Computed values

## CaMg2Bi2(11-20) (space group No. 164), 9.6 Å film
WC results
remark: doubtful: it includes the strain energy of another functional's geometry
surface energy: 0.59 J/m²

## Na6ZnGe2 (space group C2/m), (010) surface, 7.8 Å film
vdW-DF results
remark: doubtful: it includes the strain energy of another functional's geometry
surface energy: 0.52 J/m²

## MnP-type NiGe(100), 10.5 Å film
PET-OMat-S (machine-learned potential) results
surface energy: 1.63 J/m²

## HfW (space group Pm-3m), (110) surface, 14.0 Å film
DFT-PBE results
remark: doubtful: it includes the strain energy of another functional's geometry
surface energy: 2.14 J/m²

## ZnInAlO4(11-20) (space group No. 160), 8.2 Å film
SevenNet-l3i5 (machine-learned potential) results
surface energy: 1.03 J/m²

## froodite (Bi2Pd), (010) face, 4.3 Å film
PW91 results
remark: doubtful: it includes the strain energy of another functional's geometry
surface energy: 0.64 J/m²

## GaBi(100) (space group No. 129), 11.7 Å film
LDA (VWN) results
remark: doubtful: it includes the strain energy of another functional's geometry
surface energy: 0.58 J/m²

## CsTlClI (space group P4mm), (110) surface, 6.8 Å film
DFT-PBEsol results
surface energy: 0.08 J/m²

## HfO2(010) (space group No. 29), 15.2 Å film
DFT-PBE results
surface energy: 1.80 J/m²

## chalcopyrite MgSnAs2 (space group I-42d), (110) surface, 8.6 Å film
DFT (LDA) results
remark: doubtful: it includes the strain energy of another functional's geometry
surface energy: 0.71 J/m²

## B3 AlP(110), 9.7 Å film
RPBE+D3 results
surface energy: 1.08 J/m²

## NbVCO(11-20) (space group No. 160), 6.1 Å film
DFT (r2SCAN) results
surface energy: 2.47 J/m²

## CoZn(10-10) (space group No. 191), 15.5 Å film
DFT-PBE results
surface energy: 1.29 J/m²

## bcc Fe(110) (space group No. 229), 11.8 Å film
DFT-PBEsol results
surface energy: 2.90 J/m²
experiment: Fe (δ, Im-3m): mean surface energy = 2.08 J/m² (solid at melting point)

## Zr2SiGe(010) (space group No. 11), 5.8 Å film
DFT (r2SCAN) results
remark: doubtful: it includes the strain energy of another functional's geometry
surface energy: 1.69 J/m²

## ZrPtSi2(110) (space group No. 31), 10.0 Å film
DFT-PBE results
surface energy: 1.09 J/m²

## chalcopyrite AgGaS2(110) (space group No. 122), 10.0 Å film
DFT-PBEsol results
surface energy: 0.42 J/m²

## NbSiAs (space group P4/nmm), (100) surface, 10.4 Å film
DFT-PBEsol results
surface energy: 2.09 J/m²

## TiW2 (space group P-3m1), (0001) surface, 8.2 Å film
EAM (force field) results
surface energy: 2.79 J/m²

## Sc2AlN3(001) (space group No. 63), 8.7 Å film
DFT (LDA) results
surface energy: 1.34 J/m²

## Zn2SSe(11-20) (space group No. 156), 9.9 Å film
Stillinger-Weber (force field) results
surface energy: 1.04 J/m²

## SrHfO3(100) (space group No. 62), 5.8 Å film
vdW-DF-C09 results
remark: doubtful: it includes the strain energy of another functional's geometry
surface energy: 1.56 J/m²

## MoPt2(010) (space group No. 71), 3.9 Å film
DFT-PBE results
remark: doubtful: it includes the strain energy of another functional's geometry
surface energy: 2.54 J/m²

## LaRuSi3(100) (space group No. 107), 8.5 Å film
DFT-PBE results
surface energy: 1.25 J/m²

## HgZnSe2 (space group P3m1), (11-20) surface, 6.3 Å film
DFT (LDA) results
remark: doubtful: it includes the strain energy of another functional's geometry
surface energy: 0.32 J/m²

## rutile VO2(001) (space group No. 136), 7.0 Å film
PBE+D2 results
remark: doubtful: it includes the strain energy of another functional's geometry
surface energy: 1.54 J/m²

## FeCo3 (space group P-6m2), (11-20) surface, 7.4 Å film
EAM (force field) results
surface energy: 2.15 J/m²

## LuS(10-10) (space group No. 194), 12.5 Å film
BLYP results
remark: doubtful: it includes the strain energy of another functional's geometry
surface energy: 0.62 J/m²

## CoFe(010) (space group No. 67), 7.9 Å film
WC results
surface energy: 2.92 J/m²

## InSn(010) (space group No. 12), 10.1 Å film
DFT-PBEsol results
surface energy: 0.49 J/m²

## CaHfSi2 (space group Amm2), (010) surface, 4.0 Å film
DFT-PBEsol results
remark: doubtful: it includes the strain energy of another functional's geometry
surface energy: 1.72 J/m²

## rock salt TaC(001), 4.5 Å film
DFT-PBEsol results
remark: doubtful: it includes the strain energy of another functional's geometry
surface energy: 2.01 J/m²
experiment: TaC (phase not stated): mean surface energy = 1.29 J/m² (1373 K)